## Al2SbAs [P-4m2], substitutional potassium impurity at the aluminum site, an ordered alloy
DD-RSH-CAM results
minimum K–As interatomic distance in charge state +1: 3.09 Å
displacement of K from the lattice site in charge state +1: 0.99 Å
minimum K–As interatomic distance in charge state 0: 2.90 Å
displacement of K from the lattice site in charge state 0: 1.05 Å
minimum K–As interatomic distance in charge state -1: 2.91 Å
displacement of K from the lattice site in charge state -1: 1.08 Å